[DD-PBE0 on HSE06 geometries] HfO2 (Pca21), F on O's site next to F on O's site, charge -1, spin 1/2, on the O site with 3 Hf at a mean 2.10 Å and the O site with 4 Hf at a mean 2.18 Å, about C1 symmetry, nucleus: Hf with 7 O at 2.03 to 2.27 Å, 5.87 Å from the atom with the most spin (remark: hardly checked against measurements for such a metal; this charge is never the stable one; the electron may be partly the host's own; the orbital term is left out, and may be large; the isotropic part lacks core polarization): isotropic ¹⁷⁷Hf hyperfine coupling a = 9.18 MHz, axial ¹⁷⁷Hf hyperfine coupling b (A∥ = a + 2b) = 0.34 MHz